Computed values

1. rhombohedral SnS2 [R-3m]: r2SCAN+rVV10 K0 36 GPa; vs experiment: SnS2 (berndtite, P-3m1): bulk modulus 29 GPa (single crystal, isothermal, linear P-V fit to 5 GPa, static compression)
2. Ra4Hf3O10 [I4/mmm]: r2SCAN meta-GGA K0 133 GPa
3. monoclinic FeNbTe3 [P21/m]: r2SCAN+rVV10 K0 28 GPa
4. rhombohedral Bi2Po3 [R-3m]: r2SCAN+rVV10 K0 35 GPa
5. RbGeI3 [Pm-3m]: r2SCAN meta-GGA K0 20 GPa
6. spinel CdIn2O4 [Fd-3m]: r2SCAN meta-GGA K0 147 GPa
7. tetragonal Y2PbTe [I41/amd]: r2SCAN+rVV10 K0 60 GPa
8. rhombohedral Fe3Co2 [R-3m]: r2SCAN meta-GGA K0 194 GPa
9. trigonal Li2IrF6 [P-31m]: r2SCAN meta-GGA K0 67 GPa
10. tetragonal AgMg2GaS4 [I-42m]: r2SCAN meta-GGA K0 63 GPa
11. monoclinic Ba2GaGeN [P21/m]: r2SCAN meta-GGA K0 44 GPa
12. tetragonal ZnBe3Te4 [I-42m]: r2SCAN+rVV10 K0 59 GPa
13. CuNi3O6 [P1]: r2SCAN meta-GGA K0 115 GPa
14. monoclinic NiSnSb [P21/c]: r2SCAN meta-GGA K0 80 GPa
15. orthorhombic Pr3Co3Ga [Cmcm]: r2SCAN meta-GGA K0 67 GPa
16. orthorhombic Y3Ni3Ga8 [Immm]: DFT (PBEsol) K0 102 GPa